Calculated properties

[Ni(SO4)(H2O)5] species in an aqueous medium, octahedral, triplet, ligand bound by 1 sulfuryl O; ligand, in any protonation state: sulfate / B3LYP-D4/C-PCM with no outer waters / bond length from Ni to the ligand's sulfuryl O: 2.056 Å / shortest bond length from Ni to water: 2.087 Å / longest bond length from Ni to water: 2.105 Å